DFT results

crystal & system & functional & remark & result \\
\hline
Sn_Si at the PtSi(001)/Si(001) interface & 0.84×10¹⁴ cm⁻² & r2SCAN & an idealized interface; this method failed its lab check & relative energy E$_{rel}$ on an interior Si lattice site (main interface site taken as zero) 0.84 eV; ΔE (substituting for Si in Si atomic layer 7, with respect to the main interfacial site) 0.85 eV; relative energy (Si site in the 3rd Si atomic layer vs. main interface site) 0.51 eV; energy difference ΔE (substitutional site in the 2nd Si atomic plane minus main interfacial site) 0.19 eV; energy with respect to the main interfacial site when replacing Si in the first atomic layer of silicon 0.00 eV; energy for Si-site substitution in the second PtSi atomic layer with respect to the main interfacial site 0.22 eV \\
beryllium occupying Ge or Si lattice sites at the interface of germanium on (111)-oriented silicon & 1.95×10¹⁴ cm⁻² & r2SCAN & - & relative energy E$_{rel}$ on an interior Si lattice site (main interface site taken as zero) 1.15 eV; relative energy ΔE (Si site, Si atomic layer 6, main interface site = 0) 1.13 eV; relative energy (Si site in the 3rd Si atomic layer vs. main interface site) 1.02 eV; energy difference ΔE (substitutional site in the 2nd Si atomic plane minus main interfacial site) 0.90 eV; energy with respect to the main interfacial site when replacing Si in the first atomic layer of silicon 0.68 eV; energy with respect to the main interfacial site when replacing Ge in the first atomic layer of germanium 0.19 eV \\
C49-TiSi$_2$(131) contact to Si(111) with interstitial hydrogen at the interface & 1.3×10¹⁴ cm⁻² & HSE06 & an idealized interface; the same calculation in r2SCAN failed its lab check & relative energy of an interstitial in bulk silicon (main interface site as zero) 1.78 eV; interstitial site energy at the interface, referenced to the main interface site 0.00 eV; relative energy of the interstitial in the interior of C49-TiSi$_2$, with the main interface site as zero 1.24 eV \\
Sn_Ge or Sn_Si substitutional defect at the NiSi$_{0.5}$Ge$_{0.5}$(010)/Si$_{0.5}$Ge$_{0.5}$(001) interface & 1.62×10¹⁴ cm⁻² & HSE06 & an idealized interface; the same calculation in r2SCAN failed its lab check & E$_{rel}$ (Si site, Si$_{0.5}$Ge$_{0.5}$ interior, main interface site = 0) 0.37 eV; energy to move the dopant from the main interface site to the Ge site in the third atomic layer of Si$_{0.5}$Ge$_{0.5}$ 0.31 eV; relative energy when substituting for Ge in the first Si$_{0.5}$Ge$_{0.5}$ atomic layer (main interface site = 0) 0.00 eV; E$_{rel}$ (Ge site, NiSi$_{0.5}$Ge$_{0.5}$ interior, main interface site = 0) 0.33 eV \\
Sn in place of Ge at the interface of NiGe(001) on Ge(001) & 1.03×10¹⁴ per cm² & r2SCAN & the contact is strongly strained; an idealized interface; this method failed its lab check & relative energy E$_{rel}$ on an interior Ge lattice site (main interface site taken as zero) 0.54 eV; ΔE (substituting for Ge in Ge atomic layer 7, with respect to the main interfacial site) 0.50 eV; relative energy (Ge site in the 3rd Ge atomic layer vs. main interface site) 0.27 eV; energy difference ΔE (substitutional site in the 2nd Ge atomic plane minus main interfacial site) 0.15 eV; energy with respect to the main interfacial site when replacing Ge in the first atomic layer of germanium 0.00 eV; energy to move the dopant from the main interface site to the Ge site in the third atomic layer of NiGe 0.06 eV \\
Li_i at the Ge/Si$_{0.25}$Ge$_{0.75}$(001) heterointerface & 1.59×10¹⁴ cm⁻² & r2SCAN & the alloy is an ordered stand-in & interstitial site energy in the bulk-like region of Si$_{0.25}$Ge$_{0.75}$, referenced to the main interfacial site -0.06 eV; interstitial site energy at the interface, referenced to the main interface site 0.00 eV; relative energy of an interstitial in bulk germanium (main interface site as zero) 0.03 eV \\
aluminum replacing silicon at the sevenfold interface between CoSi$_2$(001) and Si(001) & 1.69×10¹⁴ cm⁻² & r2SCAN & another sort of site lies lower; the contact is strongly strained; an idealized interface; this method failed its lab check & E$_{rel}$ (Si site, CoSi$_2$ interior, main interface site = 0) 0.18 eV \\
substitutional Ge on the Si site at the WSi$_2$(110)/Si(001) interface & 1.12×10¹⁴ cm⁻² & HSE06 & an idealized interface; the same calculation in r2SCAN failed its lab check & relative energy E$_{rel}$ on an interior Si lattice site (main interface site taken as zero) 0.12 eV; relative energy (Si site in the 3rd Si atomic layer vs. main interface site) 0.09 eV; energy with respect to the main interfacial site when replacing Si in the first atomic layer of silicon 0.00 eV; E$_{rel}$ (Si site, WSi$_2$ interior, main interface site = 0) 0.83 eV \\